Y2MnAsO8 (I-4m2) was studied in PET-OMat-S (machine-learned potential), where its bulk modulus B0 equals 120 GPa. A (110) slab of LiCl (F4̄3m) (3.8 Å thick) was studied in HSE, where its γ_surf equals 0.19 J/m2.